{"compound": "K2BaThS4", "space_group": "P2/m", "method": "r2SCAN+rVV10", "electrons per atom (filled shells, K 3p)": 6.0, "band centre from the valence band top (filled shells, K 3p) [eV]": -12.74, "electrons per atom (filled shells, Ba 5p)": 6.0, "band centre from the valence band top (filled shells, Ba 5p) [eV]": -11.36, "electrons per atom (filled shells, Th 6d)": 2.2, "electrons per atom (filled shells, Th 5f)": 0.6}
{"compound": "Mn2VGe", "space_group": "#225", "method": "r2SCAN", "electrons per atom (filled shells, Mn 3d)": 5.7, "band centre from the Fermi level (filled shells, Mn 3d) [eV]": -3.14, "electrons per atom (filled shells, V 3d)": 4.0, "band centre from the Fermi level (filled shells, V 3d) [eV]": -2.35, "electrons per atom (filled shells, Ge 4s)": 1.5, "band centre from the Fermi level (filled shells, Ge 4s) [eV]": -10.20}
{"compound": "AgMnPtO6", "space_group": "#15", "method": "r2SCAN", "electrons per atom (filled shells, Ag 4d)": 9.2, "band centre from the Fermi level (filled shells, Ag 4d) [eV]": -3.62, "electrons per atom (filled shells, Mn 3d)": 4.8, "band centre from the Fermi level (filled shells, Mn 3d) [eV]": -3.53, "electrons per atom (filled shells, Pt 5d)": 7.2, "band centre from the Fermi level (filled shells, Pt 5d) [eV]": -4.81}
{"compound": "Pu7SeBr12", "space_group": "#148", "method": "r2SCAN+U", "electrons per atom (filled shells, Pu 6d)": 1.4, "electrons per atom (filled shells, Pu 5f)": 5.8, "band centre from the Fermi level (filled shells, Pu 5f) [eV]": -1.03, "electrons per atom (filled shells, Se 4p)": 4.3, "band centre from the Fermi level (filled shells, Se 4p) [eV]": -4.62, "electrons per atom (filled shells, Br 4p)": 5.2}
{"compound": "CaMg2Al6O12", "space_group": "#174", "method": "r2SCAN", "electrons per atom (filled shells, Al 3p)": 0.7, "band centre from the valence band top (filled shells, Al 3p) [eV]": -3.69, "electrons per atom (filled shells, O 2p)": 5.2, "band centre from the valence band top (filled shells, O 2p) [eV]": -2.43}
{"compound": "MgFe2Pd8", "space_group": "#12", "method": "r2SCAN", "electrons per atom (filled shells, Fe 3d)": 6.4, "band centre from the Fermi level (filled shells, Fe 3d) [eV]": -3.94, "electrons per atom (filled shells, Pd 4d)": 9.4, "band centre from the Fermi level (filled shells, Pd 4d) [eV]": -2.85}
{"compound": "LuSc3(BO3)4", "space_group": "#2", "method": "r2SCAN", "electrons per atom (filled shells, B 2p)": 1.0, "band centre from the valence band top (filled shells, B 2p) [eV]": -4.42, "electrons per atom (filled shells, O 2p)": 4.9, "band centre from the valence band top (filled shells, O 2p) [eV]": -2.67}
{"compound": "CaYAgIn", "space_group": "#216", "method": "r2SCAN", "electrons per atom (filled shells, Y 4d)": 2.1, "band centre from the Fermi level (filled shells, Y 4d) [eV]": -1.71, "electrons per atom (filled shells, Ag 4d)": 9.8, "band centre from the Fermi level (filled shells, Ag 4d) [eV]": -4.82, "electrons per atom (filled shells, In 5s)": 1.4, "band centre from the Fermi level (filled shells, In 5s) [eV]": -5.53}
{"compound": "Ca6Ge2ON", "space_group": "#225", "method": "r2SCAN", "electrons per atom (filled shells, N 2p)": 4.9, "band centre from the Fermi level (filled shells, N 2p) [eV]": -1.62}
{"compound": "K2Os3NbO12", "space_group": "#5", "method": "r2SCAN", "electrons per atom (filled shells, K 3p)": 6.0, "band centre from the valence band top (filled shells, K 3p) [eV]": -13.47, "electrons per atom (filled shells, Os 5d)": 5.1, "band centre from the valence band top (filled shells, Os 5d) [eV]": -5.20, "electrons per atom (filled shells, Nb 4d)": 2.5, "band centre from the valence band top (filled shells, Nb 4d) [eV]": -4.99}
{"compound": "NbPd6Ga", "space_group": "#123", "method": "r2SCAN", "electrons per atom (filled shells, Nb 4d)": 3.9, "band centre from the Fermi level (filled shells, Nb 4d) [eV]": -3.63, "electrons per atom (filled shells, Pd 4d)": 9.2, "band centre from the Fermi level (filled shells, Pd 4d) [eV]": -3.46, "electrons per atom (filled shells, Ga 4s)": 1.3, "band centre from the Fermi level (filled shells, Ga 4s) [eV]": -6.71}
{"compound": "Y8S11", "space_group": "#63", "method": "r2SCAN", "electrons per atom (filled shells, Y 4d)": 1.8, "electrons per atom (filled shells, S 3p)": 4.8, "band centre from the Fermi level (filled shells, S 3p) [eV]": -4.63}
{"compound": "Ca5CuAg4", "space_group": "P4/mmm", "method": "r2SCAN", "electrons per atom (filled shells, Cu 3d)": 9.9, "band centre from the Fermi level (filled shells, Cu 3d) [eV]": -2.79, "electrons per atom (filled shells, Ag 4d)": 9.9, "band centre from the Fermi level (filled shells, Ag 4d) [eV]": -5.07}
{"compound": "Na2BaTi2Si4O14", "space_group": "Ima2", "method": "r2SCAN", "electrons per atom (filled shells, Ba 5p)": 5.9, "band centre from the valence band top (filled shells, Ba 5p) [eV]": -10.36, "electrons per atom (filled shells, Ti 3d)": 2.0, "band centre from the valence band top (filled shells, Ti 3d) [eV]": -2.68, "electrons per atom (filled shells, Si 3p)": 0.9, "band centre from the valence band top (filled shells, Si 3p) [eV]": -4.55}
{"compound": "CoAu3Sn6", "space_group": "#14", "method": "r2SCAN", "electrons per atom (filled shells, Co 3d)": 8.0, "band centre from the Fermi level (filled shells, Co 3d) [eV]": -1.83, "electrons per atom (filled shells, Au 5d)": 9.6, "band centre from the Fermi level (filled shells, Au 5d) [eV]": -5.18, "electrons per atom (filled shells, Sn 5s)": 1.6, "band centre from the Fermi level (filled shells, Sn 5s) [eV]": -7.15}
{"compound": "La2Pd3InGe4", "space_group": "#115", "method": "r2SCAN", "electrons per atom (filled shells, In 5s)": 1.0, "band centre from the Fermi level (filled shells, In 5s) [eV]": -6.65, "electrons per atom (filled shells, In 5p)": 2.0, "band centre from the Fermi level (filled shells, In 5p) [eV]": -4.14, "electrons per atom (filled shells, Ge 4s)": 1.4, "band centre from the Fermi level (filled shells, Ge 4s) [eV]": -8.78}